Simulation summary

compound; symmetry; case; theory; remark; result
orthorhombic SnCuScS₃; Cmc2₁; (110) surface plane, 3.6 Å thin film; TM; doubtful: it includes the strain energy of another functional's geometry; surface energy 0.6 J/m2
tetragonal Rh₄Ir₅; I4/mmm; (100) surface plane, 4.0 Å thin film; optB88-vdW; -; density of states N(E) averaged over approximately E_F ± 0.2 eV 1.864 states/eV per atom